Simulation summary

cubic Ti-Cu-Ag compound Ti4CuAg11 [Pm-3m, #221] was studied in MACE-MPA-0 (machine-learned potential) (remark: doubtful: the cell and its end members may not have kept one structure), where its energy of mixing from TiCu3 and TiAg3 in the Fm-3m structure equals 18.73 meV/atom.